MgVRhIr (P4mm); DFT (r2SCAN); volume-normalized absorption cross section of a small nanosphere in water (400–700 nm) 11 μm²/μm³; volume-normalized absorption cross section of a small nanosphere in water (700–1350 nm) 4.5 μm²/μm³
CaPt5Si3 (Cmcm); DFT (r2SCAN); volume-normalized absorption cross section of a small nanosphere in water (400–700 nm) 18 μm²/μm³; volume-normalized absorption cross section of a small nanosphere in water (700–1350 nm) 6.1 μm²/μm³